Simulation summary

Within PBE, the (112̄0) facet of beta-MoB₂ (R3̄m, rhombohedral) (4.5-Å-thick slab) is found to have a surface energy of 3.0 J m⁻².